Simulation summary

Compound; Space group; System; observed; Method; Remark; Result
triclinic FePdSnGeS4; P-1, no. 2; -; -; r2SCAN+rVV10; -; heat of formation -0.29 eV atom⁻¹
tetragonal Ba5NiO2; I4/mmm, no. 139; -; -; r²SCAN; -; "density 3.75 g/cm^3; formation energy with respect to competing phases 126 meV atom⁻¹; cohesion energy 3.84 eV atom⁻¹; density of states at the Fermi level 0.45 per eV per atom"
monoclinic Ni9N; C2/m, no. 12; -; -; r²SCAN; -; "maximum on-site magnetic moment 0.81 Bohr magnetons; magnetization 0.00 T; spin polarization ratio at the Fermi energy (absolute value) 0.00 %; energy change from FM to the most stable non-FM ordering -9 meV per magnetic atom"
Bi2CuInO6; P21/c; -; -; r2SCAN+rVV10; -; calculated lowest direct bandgap 0.27 eV
rock-salt SrO; Fm-3m, no. 225; -; electronic permittivity 3.46 (rocksalt); r²SCAN; -; electronic dielectric permittivity ε_el (r2SCAN meta-GGA) 3.52
tetragonal KAl2SbO6; I4/mmm, no. 139; -; -; r²SCAN; -; net magnetization 0.00 μB/atom
tetragonal AcPtPO; P4/nmm, no. 129; NM calculation; -; r2SCAN+rVV10; -; mean atomic volume 19.1 A^3/atom
monoclinic Hf3Ti2N6; C2/m, no. 12; double counting: fixed, bands: pbesol, kelvin: 600; -; PBEsol+DMFT at 600 K with a fixed double counting, paramagnetic; -; "PM-state E_gap (DMFT) 0.0 eV; DMFT mass renormalization 1.13; Sommerfeld constant per formula unit calculated within DMFT 8.8 mJ/(mol K²); largest long-time local moment (z component, paramagnetic DMFT) 0.12 Bohr magnetons; largest instantaneous local magnetic moment along one axis from DMFT 1.41 Bohr magnetons"
trigonal FeInWO6; P312, no. 149; -; -; a learned potential, on a structure that the potential relaxed and DFT didn't; -; "V_MLIP (MLIP-relaxed geometry, not DFT-relaxed) 11.34 A^3/atom; E_f (MLIP energy and geometry, not DFT-relaxed) -1.974 eV atom⁻¹; MLIP energy above competing phases (MLIP-relaxed structure, no DFT relaxation) 32 meV atom⁻¹"
monoclinic Rb13Fe17O32; C2, no. 5; -; -; r2SCAN+U; -; mean atomic volume 17.0 A^3/atom
monoclinic Li2SiO3; C2/m, no. 12; -; -; r²SCAN; -; K_0 151 GPa
rhombohedral PaSc3Ir3PtSb3Te; R3m, no. 160; -; -; r²SCAN; with spin-orbit coupling; formation energy with respect to competing phases 55 meV atom⁻¹